Simulation summary

At the GGA-PBEsol level, Sc6Ga2BC [Fm-3m] shows an E_f of -0.52 eV atom⁻¹.